Calculated properties

At the r2SCAN meta-GGA level, a largely disordered IrZr/HfO2 gate stack, with 4.5 O/nm² at the interface (remark: a learned potential made the glass; this method failed its lab check) shows a Φm,eff of 3.900 eV.

At the r²SCAN+rVV10 level, a cubic TiRu(100)/cubic TaN(100) stack shows a work of separation of 5.05 J/m2, a shortest nearest-neighbour distance across the interface of 1.98 Å and a work function difference (TiRu minus TaN) of 0.86 eV.